| crystal | system | theory | remark | nuclear quadrupole coupling constant C_Q of ¹⁷O [MHz] |
|---|---|---|---|---|
| amorphous InGaZnO4 with a low mass density of 4.75 g cm⁻³ | O atom (bonded to 1 In and 2 Ga; 3.71 Å from the defect) at an O vacancy holding one H (charge -1; as H on metal; the missing O was bonded to 1 In, 1 Ga and 1 Zn; nearest metals In at 1.7 Å, Zn at 1.8 Å, Ga at 2.3 Å, In at 3.7 Å and In at 4.2 Å) | HSE06 on r2SCAN geometries | such values missed their lab check; a learned potential made the glass; metals trap two of the electrons, and in HSE06 such forms are almost never as stable as charge +1 | 3.97 |